Calculated properties

When gaseous CoCp(C4H6) (name: (butadiene)(cyclopentadienyl)cobalt) is calculated with PBE0-D3(BJ)//ωB97X-D3(BJ) (remark: not checked against measurements; the double hybrid and the other functionals disagree; a ground state's spin is unsure), the adiabatic electron affinity (the anion is rearranged) is 0.27 eV. When gaseous Mn(CF3)(CO)5 (name: pentacarbonyl(trifluoromethyl)manganese) is calculated with ωB97M-V//ωB97X-D3(BJ) (remark: not checked against measurements), the adiabatic electron affinity (the anion is in loosely held pieces) is 0.99 eV. We ran PBE0-D3(BJ)//ωB97X-D3(BJ) on gaseous W(CO)5(NCMe) (name: (acetonitrile)pentacarbonyltungsten) (remark: not checked against measurements; the ion may have a lower form) and found that its adiabatic electron affinity (the anion is in loosely held pieces) is 1.08 eV. When gaseous Mo(EtCp)(CO)2 (name: dicarbonyl(ethylcyclopentadienyl)molybdenum) is calculated with ωB97M-V//ωB97X-D3(BJ), the adiabatic electron affinity is 1.45 eV. When gaseous YCl2(PMe3) (name: dichloro(trimethylphosphine)yttrium) is calculated with ωB97M-V//ωB97X-D3(BJ) (remark: not checked against measurements; a ground state's spin is unsure), the adiabatic electron affinity (the anion is in loosely held pieces) is 0.80 eV. We ran r2SCAN-D4//ωB97X-D3(BJ) on gaseous TaOI (name: iodooxotantalum) (remark: not checked against measurements; a ground state's spin is unsure; lacks much of the ion's spin-orbit lowering) and found that its adiabatic electron affinity is 1.83 eV. We ran B2GP-PLYP-D3(BJ)//ωB97X-D3(BJ) on gaseous MgH(NEt2) (name: (diethylamido)hydridomagnesium) (remark: not checked against measurements; the ion is at best metastable) and found that its adiabatic electron affinity is 0.07 eV and its anion vertical detachment energy is 0.84 eV. We ran PBE0-D3(BJ)//ωB97X-D3(BJ) on gaseous RhO2 (name: rhodium dioxide) and found that its adiabatic electron affinity is 2.57 eV. We ran B2GP-PLYP-D3(BJ)//ωB97X-D3(BJ) on gaseous Fe(C6H6)(C4H6) (name: (benzene)(butadiene)iron) (remark: not checked against measurements; the double hybrid and the other functionals disagree; spin-contaminated; the ion is at best metastable) and found that its adiabatic electron affinity is -1.24 eV and its anion vertical detachment energy is 2.01 eV. When gaseous CuCl(NMe3) (name: chloro(trimethylamine)copper) is calculated with CCSD(T)//ωB97X-D3(BJ) (remark: not checked against measurements; the ion is at best metastable; a dipole-bound anion wouldn't show in this basis), the adiabatic electron affinity (the anion is in loosely held pieces) is -0.62 eV. When gaseous V(OMe)3 (name: trimethoxovanadium) is calculated with CCSD(T)//ωB97X-D3(BJ) (remark: not checked against measurements), the adiabatic electron affinity is 0.65 eV and the anion vertical detachment energy is 1.60 eV. When gaseous NbCl4(OMe2) (name: tetrachloro(dimethyl ether)niobium) is calculated with ωB97M-V//ωB97X-D3(BJ) (remark: not checked against measurements), the adiabatic electron affinity is 2.33 eV.